When [CuBr(H2O)4]+ in water (square pyramidal, doublet) is calculated with B3LYP-D4/C-PCM with no outer waters, the highest harmonic wavenumber is 3835 cm-1.
We ran ωB97M-V//ωB97X-D3(BJ) on the reaction AlO(OH)(g) → AlO(g) + OH(g) (remark: not checked against measurements) and found that its bond dissociation energy at 0 K is 4.77 eV.
When the gas-phase bond fission of MoO2F2 yielding MoO2F + F is calculated with ωB97M-V//ωB97X-D3(BJ) (remark: not checked against measurements), the bond dissociation energy at 0 K is 5.55 eV.
When breakdown of CH2C(O)O already adsorbed on nickel (111) into CH2* and CO2* is calculated with rev-vdW-DF2, the C-C distance in the transition state (breaking bond) is 1.98 Å, the magnitude of the transition state's imaginary frequency (rigid slab) is 339 cm-1, the net Bader charge on the adsorbate in the transition state is -0.94 e and the zero-point correction to the forward barrier is -0.12 eV.
We ran rev-vdW-DF2 on H2O adsorbed on bare θ-TaN(0001), ending in Ta (coverage 1.12 per nm², reacted: split into O (on Ta) and 2 × H (on Ta), 2 O-H bonds opened) (remark: the same calculation in r2SCAN+rVV10 missed its lab check; the surface is metastable, as it has a lower form; other products may be lower) and found that its reactive adsorption energy from the gas (negative if exothermic) is -5.37 eV.
We ran detailed balance with unit sticking on rev-vdW-DF2 on MoOBr4* on Mo(110) (remark: this method missed its lab check on binding energies; some starts fell apart, so it may be short-lived) and found that its log10 of the desorption rate constant in s⁻¹ (200 °C) is -51.0, its log10 of the desorption rate constant in s⁻¹ (300 °C) is -39.1 and its log10 of the desorption rate constant in s⁻¹ (400 °C) is -30.7.
When an O atom (bonded to 3 In and 1 Zn; 3.45 Å from the defect) at an O vacancy (charge 0; the missing O was bonded to 2 In and 2 Zn; nearest metals Zn at 1.5 Å, In at 1.9 Å, In at 2.4 Å, Zn at 2.6 Å and Zn at 3.0 Å) in amorphous In-Zn oxide (In:Zn = 1:3) is calculated with r2SCAN (remark: such values missed their lab check; a learned potential made the glass; it may ionize in a larger cell; includes a lasting rearrangement of the glass), the quadrupole coupling C_Q of ¹⁷O is 1.74 MHz and the field-gradient asymmetry η is 0.70.
When *Mo(NH2)Cl → *Mo(HCl)(NH) on β-Mo2N(001) (Mo/N termination) is calculated with harmonic transition-state theory on r²SCAN+rVV10//rev-vdW-DF2 (remark: the same calculation in rev-vdW-DF2 missed its lab check on barriers), the log10 of the backward rate constant in s⁻¹ (300 °C) is 12.7.
When a hydrogen interstitial defect adjacent to phosphorus substituting for silicon in 4H-carborundum (on the quasi-cubic site of Si, net spin 0 μB at charge +2 and 1 μB at charge +1, in a metastable form at charge +1) is calculated with r2SCAN (remark: one charge is never the lowest (negative U); it has rearranged away from the named sites; the pair isn't bound at some charges; from an extrapolated curve; such values missed their lab check), the relaxation energy (charge +1, from the geometry of charge +2) is 0.98 eV.
When Ca-doped polar orthorhombic ZrO2 (Pca2₁) with Ca on 3.12% of cation sites and charge-compensating vacancies on 1.56% of O sites ((001) film at +1% biaxial strain, one quasi-random Zr31CaO63 cell, uniform polarization reversal through the tetragonal structure) is calculated with HSE06 on r²SCAN+rVV10 geometries (remark: not checked against measurements), the switching barrier is 30.2 meV per formula unit.
When the gas-phase reaction Si(SH)4 → Si(SH)3 + SH is calculated with a collision-limit estimate on ωB97M(2)//PBE0-D3(BJ) (remark: not checked against measurements), the log10 of an upper bound on the high-pressure rate constant in s⁻¹ (200 °C) is -22.0, the log10 of an upper bound on the high-pressure rate constant in s⁻¹ (300 °C) is -15.0 and the log10 of an upper bound on the high-pressure rate constant in s⁻¹ (400 °C) is -10.1.
When the band of the Mo-N stretch of N bonded to Mo and Si (mixed with the twist of NH2 bonded to two Si; Si-N stretch of N bonded to Mo and Si; one mode per cell) at the reacting site before the step N-MoF5* + N2H4 → N-MoF4(NHNH2)* + HF (earlier: MoF6 binds at N-H and loses F as HF; one surface proton had also moved) on β-Si3N4(0001) with 6.0 NH2/nm² and 6.0 NH/nm² (1.5 nm² cell) is calculated with r²SCAN+rVV10 (remark: not checked against measurements), the infrared intensity (per cell, field normal to the surface) is 200 km/mol.